Crystal  Space group  Functional  E_f [eV atom⁻¹]
NdPmF6  P321, no. 150  r2SCAN  -4.5